DFT results

Within DFT-PBEsol, Li₂AlGaO₄ (Pc, #7) is found to have an enthalpy of mixing ΔH_mix from the Pna21 end members LiGaO₂ and LiAlO₂ of 2.732 meV/atom.